{"compound": "alpha-GaN", "system": "indium–vacancy complex (In_Ga–V_Ga), charge -1, spin 1, about Cs symmetry, nucleus: Ga with 4 N at 1.92 to 1.95 Å, 1.93 Å from the atom with the most spin, mean of 2 alike", "method": "r2SCAN on HSE06 geometries", "remark": "the isotropic part lacks core polarization; in a test radical the isotropic part was over 25% off the all-electron value", "isotropic hf interaction constant a of ⁶⁹Ga [MHz]": -49.3, "axial hyperfine coupling constant b of ⁶⁹Ga (with A∥ = a + 2b) [MHz]": 1.64}